We ran r2SCAN+rVV10 with HSE06 band edges on cubic CuI(110) deposited on AgInSe2(110) (remark: not checked against measurements) and found that its valence offset (film less substrate) is 0.30 eV and its conduction offset (film less substrate) is 1.97 eV.
We ran r2SCAN+rVV10 with HSE06 band edges on C2221 Y3TaO7(110) on Fm-3m CeO2(111) and found that its valence offset (film less substrate) is -0.20 eV and its conduction offset (film less substrate) is 1.39 eV.